At the r2SCAN+D3(BJ) level, a sheet of HfTaSe2Te2 (Cm) (2 layers) shows an average nearest-neighbour interatomic distance of 2.681 angstrom, a thickness d from the bottommost to the topmost atom of 9.959 angstrom and an average interlayer distance d of 6.553 angstrom.
According to r2SCAN, the (10-10) surface plane of intermetallic Ti2CoGa3 (P63/mmc, no. 194) (13.0-Å-thick slab) has an average nearest-neighbour interatomic distance of 2.564 angstrom, a vertical distance between the film's topmost and bottommost nuclei of 11.98 angstrom and a separation of the closest pair of atoms of 2.434 angstrom.
According to HSE06, the (11-20) surface plane of ordered Ta0.5Nb0.5W2 (P-3m1, no. 164) (9.0-Å-thick slab) has a computed band gap of 0.00 eV.
According to r2SCAN, the (110) surface plane of intermetallic WNi2 (Immm, no. 71) (10.6-Å-thick slab) has a computed band gap of 0.00 eV.
At the PBEsol level, BeGeAs2 (I-42d, no. 122) shows an orientationally averaged effective hole mass (harmonic average) of 0.176 m₀, a VRH shear modulus G of 52.93 GPa, an aggregate Young's modulus Y (VRH) of 128.8 GPa, a C11 of 126.7 GPa, a C12 of 51.32 GPa and a C13 of 49.14 GPa.
According to HSE06+D3, a sheet of WMoSSe3 (P21/m) (2 layers) has a cleavage energy of 0.38 J m-2.
According to r2SCAN, a tin dopant on an indium site in intermetallic Ag5ZnIn (P4/mmm, no. 123) (1/4 substitution) has an average DOS within approximately ±0.4 eV of the Fermi level of 0.330 states/eV per atom.
At the r2SCAN level, the (11-20) surface plane of Ta2NbSiC4 (P3m1, no. 156) (8.2-Å-thick slab) shows a surface formation energy of 2.01 J m-2.